Computed values

tetragonal BaAu4In3 [P4/mmm], gold-197 Mössbauer spectra by r2SCAN => quadrupole splitting (QS) at the Au site 0.56 mm/s, EFG Vzz (Au) 4.76 ×10²¹ V/m², gold electric field gradient (EFG) asymmetry parameter 0.81
stibiocolumbite (NbSbO4), Sn on the Sb site (Sn_Sb), growth conditions giving the lowest defect formation energy by r²SCAN with HSE06 band edges (remark: further charges may be stable) => formation energy (EF = Eg/2) 0.75 eV
monoclinic IrSbAs [P2_1/c], N on the As site (N_As) by HSE06 => (+/0) defect level above the top of the valence band 0.05 eV, (+/0) defect level below the bottom of the conduction band 1.22 eV
orthorhombic La5IrIn2 [Pbam], iridium-193 Mössbauer spectra by r2SCAN => quadrupole splitting (QS) at the Ir site 6.63 mm/s, EFG Vzz (Ir) 42.6 ×10²¹ V/m², iridium electric field gradient (EFG) asymmetry parameter 0.24
Sr2InNbO6 [P21/c], Cr on Nb's site, in the growth that favours it most by r²SCAN with HSE06 band edges (remark: further charges may be stable) => formation energy (EF = Eg/2) 0.87 eV
Ca2Ag3AuAl4 [P-4m2] by r2SCAN => abs(CQ) for Au 29.4 MHz, highest ν_NQR(Au) 14.7 MHz
Sr2RhIrN2 [Pmmm] by r2SCAN => luminous transmittance of a 10 nm thick film 52 %
Pm-3m PdCu3(100) on Fd-3m Bi2Ru2O7(100) by r²SCAN+rVV10 (remark: the work of separation missed its lab check) => W_sep 1.26 J m-2, contact potential Vc 0.07 eV
triclinic BaRh(SO4)2 [P-1] by r²SCAN shifted to the HSE06 gap => 589 nm refractive index along an indicatrix axis inclined at 19° to a 1.73
triclinic RbAg2OsBr8 [P-1], osmium-189 Mössbauer spectra by r²SCAN+rVV10 => e²qQ for Os 11.12 mm/s, EFG Vzz (Os) 15.6 ×10²¹ V/m², osmium electric field gradient (EFG) asymmetry parameter 0.09
olivine Mn2GeS4 by r2SCAN => minimum spin-wave velocity 2.9 km/s
LiVO2(TeO3) [P212121] by r2SCAN => Li RMS displacement per axis at 0 K 0.091 Å, V RMS displacement per axis at 0 K 0.040 Å, Te RMS displacement per axis at 0 K 0.034 Å, O RMS displacement per axis at 0 K 0.063 Å
orthorhombic K2NiI2Br2 [Fmmm] by r²SCAN+U+rVV10 => magnitude of the spin contribution to the nickel magnetic moment in the presence of SOC 1.61 μB
monoclinic CaMgAuAl [C2/m] by r2SCAN => EFG Vzz (Au) 14.3 ×10²¹ V/m², gold electric field gradient (EFG) asymmetry parameter 0.65, abs(CQ) for Au 190 MHz, highest ν_NQR(Au) 101 MHz
monoclinic PdAu2Ge4 [P2/m] by r2SCAN => palladium electric field gradient (EFG) asymmetry parameter 0.02, EFG Vzz (Au) 10.2 ×10²¹ V/m², gold electric field gradient (EFG) asymmetry parameter 0.88
CuGa2AsSe2 [I-4m2], Se vacancy by HSE06 (remark: further charges may be stable) => (0/2−) defect level above the top of the valence band 0.81 eV, (0/2−) defect level below the bottom of the conduction band 0.08 eV